## PtAu3 in P-6m2, Pd substituting for Pt, 1 in 9
DFT (r2SCAN) results
remark: doubtful
density of electronic states g(E) within roughly 0.4 eV on either side of the Fermi level: 0.406 states/eV per atom

## AuCu5Sn6 in R-3, In substituting for Sn, 1 in 12
hybrid DFT (HSE06) results
substitution energy: -0.12 eV

## (100)-oriented YRhPO surface in P4/nmm, 3.9-Å-thick slab
MACE-MPA-0 (machine-learned potential) results
surface energy per unit area: 1.01 J m-2

## Fe4Pt3Pd2 in C2/m
HSE12s results
computed band gap: 0.00 eV

## CuGaSn3O8 in Cm, neutral O vacancy (site 2 of 6), 26-atom cell
DFT-PBEsol results
density of electronic states g(E) within roughly 0.4 eV on either side of the Fermi level: 0.097 states/eV per atom

## Ba2TaAs3 in Cmcm, Cu_{i}^0, relative to the pure elements, supercell of 24 atoms
DFT (r2SCAN) results
E_f: 1.33 eV

## Sn2Ge6Se3STe4 in Pm
hybrid DFT (HSE06) results
computed band gap: 0.50 eV

## La2AuGe in P21/m, La_{Au}^0, relative to the pure elements, supercell of 32 atoms
hybrid DFT (HSE06) results
remark: doubtful: it includes the strain energy of another functional's geometry
E_f: 1.89 eV

## In3VO4 in Imm2
r2SCAN0 results
computed band gap: 2.41 eV

## MgCdZnSe3 in Imm2
DFT-PBEsol results
B0: 54 GPa

## Pt4S3Te5 in P3m1
rVV10 results
density of electronic states g(E) within roughly 0.4 eV on either side of the Fermi level: 0.392 states/eV per atom

## ReSeTe, V_{Se}^0 (site 1 of 2) in a sheet, 36 atoms per supercell
hybrid DFT (HSE06) results
ionization energy: 4.98 eV

## YCuO3 in Pbcm, (010) surface, 18.2 Å film
r2SCAN+rVV10 results
EA: 4.86 eV

## TlCr5Se8 in P-1, Ni_{Cr} (site 1 of 3), substituted fraction x = 1/10
DFT-PBEsol results
remark: doubtful: the moment doesn't fit the electron count, so bands are partly filled on this k-mesh
net spin magnetic moment per cell: 27.58 μ_B
largest single-site spin moment (m_max): 2.895 μ_B

## Ni6CuIn5 in P-6m2, Zn_{In} (site 2 of 4), substituted fraction x = 1/15
DFT (r2SCAN) results
substitution energy: 0.13 eV

## Zr3SiS8 in P-3m1
rVV10 results
C33: 40.36 GPa
C44: 7.68 GPa
ω_max(Γ) of the simulation cell: 351.9 1/cm
mixing energy relative to SiS2 and ZrS2 in the P-3m1 structure: 87.94 meV atom⁻¹
Poisson's ratio (Hill): 0.273